Calculations on melt-quenched amorphous S-Se-Ge (24 at.% Se and 18 at.% Ge, balance S) with r2SCAN with HSE06's shift (remark: a learned potential made the glass; this method failed a lab check: Tauc gap, between like materials) yield a calculated band gap energy by the Tauc method of 2.01 eV.

With r2SCAN with HSE06's shift, we obtain for amorphous Si51Ca49 oxide (remark: a learned potential made the glass) a calculated band gap energy by the Tauc method of 6.29 eV and a n(633 nm) of 1.644.

With r2SCAN with HSE06's shift, we obtain for melt-quenched amorphous Al<sub>34.3</sub>Hf<sub>9.1</sub>O<sub>30.6</sub>N<sub>26</sub> (remark: a learned potential made the glass) a calculated band gap energy by the Tauc method of 4.19 eV and a n(633 nm) of 2.022.

With r2SCAN with HSE06's shift, we obtain for amorphous Al57Si35Na8 oxide (remark: a learned potential made the glass) a calculated band gap energy by the Tauc method of 6.06 eV and a n(633 nm) of 1.579.

With r2SCAN with HSE06's shift, we obtain for melt-quenched amorphous La-Al-Hf-O (cation ratio La:Al:Hf = 45:39:16) (remark: a learned potential made the glass) a calculated band gap energy by the Tauc method of 5.69 eV and a n(633 nm) of 1.929.

With r2SCAN with HSE06's shift, we obtain for melt-quenched amorphous (Hf<sub>0.61</sub>Ti<sub>0.39</sub>)O<sub>2</sub> (remark: a learned potential made the glass) a calculated band gap energy by the Tauc method of 4.31 eV and a n(633 nm) of 2.224.

With r2SCAN with HSE06's shift, we obtain for amorphous Si77B10Al8Mg5 oxide (remark: a learned potential made the glass) a calculated band gap energy by the Tauc method of 7.34 eV and a n(633 nm) of 1.489.

Calculations on melt-quenched amorphous Al-B-Si-O (cation ratio Al:B:Si = 58:34:8) with r2SCAN with HSE06's shift (remark: a learned potential made the glass) yield a calculated band gap energy by the Tauc method of 6.64 eV and a n(633 nm) of 1.597.

Calculations on melt-quenched amorphous Hf-Zr-Ta-O (cation ratio Hf:Zr:Ta = 67:21:12) with r2SCAN with HSE06's shift (remark: a learned potential made the glass) yield a calculated band gap energy by the Tauc method of 5.11 eV and a n(633 nm) of 2.133.

With r2SCAN with HSE06's shift, we obtain for melt-quenched amorphous La-Ta-Al-Hf-O (cation ratio La:Ta:Al:Hf = 53:27:15:5) (remark: a learned potential made the glass) a calculated band gap energy by the Tauc method of 5.23 eV and a n(633 nm) of 1.993.

With r2SCAN with HSE06's shift, we obtain for amorphous B31Si30Mg27Al12 oxide (remark: a learned potential made the glass) a calculated band gap energy by the Tauc method of 6.56 eV and a n(633 nm) of 1.548.

Calculations on melt-quenched amorphous Si-Y-Ge-O (cation ratio Si:Y:Ge = 57:23:20) with r2SCAN with HSE06's shift (remark: a learned potential made the glass) yield a calculated band gap energy by the Tauc method of 5.78 eV and a n(633 nm) of 1.627.

Calculations on melt-quenched amorphous Si-Ca-Zr-O (cation ratio Si:Ca:Zr = 55:28:17) with r2SCAN with HSE06's shift (remark: a learned potential made the glass) yield a calculated band gap energy by the Tauc method of 5.88 eV and a n(633 nm) of 1.685.

With r2SCAN with HSE06's shift, we obtain for melt-quenched amorphous Si-Ti-B-P-O (cation ratio Si:Ti:B:P = 72:12:8:8) (remark: a learned potential made the glass) a calculated band gap energy by the Tauc method of 4.94 eV and a n(633 nm) of 1.551.

With r2SCAN with HSE06's shift, we obtain for melt-quenched amorphous Lu-Hf-Ti-O (cation ratio Lu:Hf:Ti = 37:34:29) (remark: a learned potential made the glass) a calculated band gap energy by the Tauc method of 4.59 eV and a n(633 nm) of 2.097.

With r2SCAN with HSE06's shift, we obtain for amorphous La52Al48 oxynitride with 29% N (remark: a learned potential made the glass) a calculated band gap energy by the Tauc method of 3.68 eV and a n(633 nm) of 2.086.

Calculations on melt-quenched amorphous B<sub>24.9</sub>Si<sub>10.3</sub>Y<sub>7.7</sub>O<sub>32.6</sub>N<sub>24.6</sub> with r2SCAN with HSE06's shift (remark: a learned potential made the glass) yield a calculated band gap energy by the Tauc method of 4.87 eV and a n(633 nm) of 1.799.

Calculations on melt-quenched amorphous Hf-Ti-Al-O (cation ratio Hf:Ti:Al = 39:38:23) with r2SCAN with HSE06's shift (remark: a learned potential made the glass) yield a calculated band gap energy by the Tauc method of 4.19 eV and a n(633 nm) of 2.128.

Calculations on melt-quenched amorphous Si-Al-O (cation ratio Si:Al = 70:30) with r2SCAN with HSE06's shift (remark: a learned potential made the glass) yield a calculated band gap energy by the Tauc method of 6.64 eV and a n(633 nm) of 1.517.

Calculations on melt-quenched amorphous Hf-Si-Sr-O (cation ratio Hf:Si:Sr = 65:19:16) with r2SCAN with HSE06's shift (remark: a learned potential made the glass) yield a calculated band gap energy by the Tauc method of 5.58 eV and a n(633 nm) of 1.910.

Calculations on melt-quenched amorphous Al<sub>24.8</sub>Y<sub>14.4</sub>Hf<sub>4.4</sub>O<sub>34.4</sub>N<sub>22</sub> with r2SCAN with HSE06's shift (remark: a learned potential made the glass) yield a calculated band gap energy by the Tauc method of 4.16 eV and a n(633 nm) of 2.033.

With r2SCAN with HSE06's shift, we obtain for melt-quenched amorphous Al-Hf-Si-Sc-O (cation ratio Al:Hf:Si:Sc = 43:30:16:11) (remark: a learned potential made the glass) a calculated band gap energy by the Tauc method of 5.94 eV and a n(633 nm) of 1.816.

Calculations on melt-quenched amorphous Se-Sb-Ga (25 at.% Sb and 15 at.% Ga, balance Se) with r2SCAN with HSE06's shift (remark: a learned potential made the glass; this method failed a lab check: Tauc gap, between like materials) yield a calculated band gap energy by the Tauc method of 1.42 eV.

Calculations on melt-quenched amorphous Hf-Mg-Al-O (cation ratio Hf:Mg:Al = 51:34:15) with r2SCAN with HSE06's shift (remark: a learned potential made the glass) yield a calculated band gap energy by the Tauc method of 5.71 eV and a n(633 nm) of 1.924.